formula & space group & case & functional & calculated band gap [eV] \\
\hline
HfS4Se6Sn4 & #156 & biaxially strained by +2% in the (0001) plane & DD-RSH-CAM & 1.48 \\